First-principles data

compound  space group  system  method  remark  result  measured
orthorhombic AgP2O6  Cmcm  at 300 K  r²SCAN  -  median speed (heat carriers along the worst direction) 2.0 km/s; median lifetime (heat carriers along the worst direction) 3.5 ps  -
orthorhombic Mg2GeSiN4  Pmn21  -  r²SCAN  -  hole polaron mass 3.6 m_e  -
beta′-MoO3  -  -  r²SCAN  -  electron polaron binding 159 meV  -
BaY2O4  Pnma  interstitial Ba, in the growth that favours it most  r2SCAN with HSE06 band edges  -  formation energy with Fermi level at valence band top (charge +2) -1.31 eV  -
Ga5As3Se3  Pmm2  Gd on Ga's site, site 2g at 0 0.34 0.01, in the growth that favours it most  r2SCAN+rVV10 with HSE06 band edges  -  formation energy with Fermi level at valence band top (charge +1) 1.56 eV; formation energy with Fermi level at valence band top (charge 0) 1.65 eV  -
MgZn4Se5  P3m1  holes  HSE06 + SOC  -  Seebeck coefficient at 900 K (doping 1e+18 per cm³) 644 μV/K; Seebeck coefficient at 900 K (doping 1e+19 per cm³) 447 μV/K; Seebeck coefficient at 900 K (doping 1e+20 per cm³) 259 μV/K; Seebeck coefficient at 900 K (doping 1e+21 per cm³) 116 μV/K  -
tetragonal La2Pd3PtZn4  P-4m2  -  r²SCAN  -  field gradient Vzz (Pt) 10.5 ×10²¹ V/m²; field gradient's asymmetry (Pt) 0.00  -
triclinic CaBr4  P-1  -  r2SCAN+rVV10 shifted to the HSE06 gap  -  Abbe number 7.5  -
α-GaN  -  europium substituting for gallium (EuGa), in the growth that favours it most  r2SCAN with HSE06 band edges  -  formation energy with Fermi level at valence band top (charge 0) 2.28 eV; formation energy with Fermi level at valence band top (charge -1) 4.91 eV  -
monoclinic RhPtZn4  C2/m  -  r²SCAN  -  field gradient Vzz (Pt) -20.2 ×10²¹ V/m²; field gradient's asymmetry (Pt) 0.60  -
trigonal Sr3RhRu2O9  P-3m1  -  r²SCAN  -  Curie Weiss temperature 139 K; spin wave stiffness 466 meV Å²; exchange stiffness 5.9 pJ/m  -
triclinic Rb6Co3Cl14  P1  -  r2SCAN+U+rVV10  -  effective density of valence states at 300 K 6.8e+20 per cm³; distance to the next valence band of its spin 0.00 eV; distance to the valence top of the other spin 0.29 eV  -
cubic FeV2O4  Fd-3m  -  HSE06+D3  D3 may have made this false  magnetic moment 0.00 μB/atom  saturation moment per atom = 0.151 μB (spinel)
monoclinic FeNi3Cu  P21/m  -  r2SCAN + SOC  -  orbital moments (spins along b, Fe) 0.055 μB; orbital moments (spins along [1 0 0.31], Fe) 0.053 μB; orbital moments (spins along [1 0 0.31], Cu) 0.003 μB  -
nevskite (BiSe)  P-3m1  holes  r2SCAN + SOC  The undoped crystal's own electrons and holes change the coefficient by 10 μV/K or more up to 10²⁰ per cm³ at 300 K, up to 10²⁰ at 600 K and up to 10²¹ at 900 K, and the second set's often at heavier doping and lower temperature too. Those values, of which some even have their sign reversed, hang on the overlap, and on giving electrons and holes the same relaxation time. r2SCAN can close a real gap. HSE06 gives these bands no gap  Seebeck coefficient at 600 K (doping 1e+20 per cm³) -1 μV/K  -
tetragonal CrGeON  P4/mmm  -  r2SCAN + SOC  -  orbital moments (spins along c, Cr) -0.013 μB  -
Ca3Pt2Zn9  Immm  -  r²SCAN  -  field gradient Vzz (Pt) 18.9 ×10²¹ V/m²; field gradient's asymmetry (Pt) 0.62  -
tetragonal VCo9Al2  P4/mmm  -  r2SCAN + SOC  -  orbital moments (spins along c, V) -0.020 μB  -
defect wurtzite C2HN3  -  at 600 K  r²SCAN  -  lattice thermal conductivity within one 100 nm grain (a) 28 W/(m K); lattice thermal conductivity within one 100 nm grain (b) 29 W/(m K); lattice thermal conductivity within one 100 nm grain (c) 36 W/(m K)  -
Sr3FeN3  Cmcm  -  r²SCAN  -  rms displacement along one axis at 298 K (Sr) 0.089 Å; rms displacement along one axis at 298 K (Fe) 0.077 Å; rms displacement along one axis at 298 K (N) 0.097 Å  -
LaSe(100) [Fm-3m] on a TaP(001) [I41md] substrate  -  -  r2SCAN+rVV10  the work of separation and contact potential missed their lab checks  work of separation 1.57 J/m²  -
hexagonal Zr3RhAu2Zn3  P-62m  -  r²SCAN  -  field gradient Vzz (Au) 31.2 ×10²¹ V/m²; field gradient's asymmetry (Au) 0.00; quadrupole coupling size (Au) 413 MHz; highest NQR line (Au) 206 MHz  -
monoclinic IrH2F6  P21/c  -  r2SCAN+rVV10  -  calculated band gap with spin-orbit coupling 0.76 eV  -
monoclinic SrTiO3  P21/m  conduction-band electrons  HSE06 + SOC  The electrons are so heavy that they may hop rather than move in bands, which the calculation assumes  Seebeck coefficient at 300 K (doping 1e+18 per cm³) -711 μV/K; Seebeck coefficient at 300 K (doping 1e+19 per cm³) -513 μV/K; Seebeck coefficient at 300 K (doping 1e+20 per cm³) -318 μV/K; Seebeck coefficient at 300 K (doping 1e+21 per cm³) -150 μV/K  -